Q: What does rev-vdW-DF2 on r2SCAN+rVV10 geometries give for the reaction Al-O + HF → Al-F + H-O of one molecule with one Al-O bond in LaAlO3 in the amorphous state (at one 1.78 Å bond chosen for a low-energy saddle point, where the Al under attack has 4 O neighbours and the leaving O has 3 Al and 1 La, its other bonds lying at 91°, 92° and 175° to this one) (remark: the same calculation in r2SCAN+rVV10 missed its lab check on reaction energies; a learned potential made the glass; other bonds change too; the search is unsure in glasses with a metal; the molecule falls apart with no barrier; the attacked bond doesn't fully break)?
A: The reaction energy relative to the gas-phase molecule and the pristine glass (negative = exothermic) is -1.34 eV.

Q: What does optB88-vdW//rev-vdW-DF2 give for the dissociation of adsorbed cyclo[CH(SiH3)CHCHCHCH] into adsorbed cyclo[CH(SiH2)CHCHCHCH] and adsorbed H on the Si-terminated (210) surface of HfSi (cell axes ordered b < c < a) (remark: not checked against measurements)?
A: The ΔE_rxn (species adsorbed separately) is 0.22 eV.

Q: What does rev-vdW-DF2 give for the reaction SiH3CH3* → CH3* + SiH3* on Ru/Si-terminated CsCl-type RuSi(110) precovered with 2.1 tmm per nm² (0.97 nm² cell, tmm: trimethylenemethane) (remark: not checked against measurements; it may split as it lands)?
A: The ΔE_rxn (species adsorbed separately) is 0.37 eV.

Q: What does optB88-vdW//rev-vdW-DF2 give for CHCHCCHC* dissociating to CHCHCCC* + H* on Al/Cu-terminated η2-CuAl(001) (b < c < a) (remark: not checked against measurements)?
A: The ΔE_rxn (species adsorbed separately) is 0.29 eV.